Computed values

MnBa8Ge (No. 129) by r2SCAN -> volume per atom 57.0 A^3/atom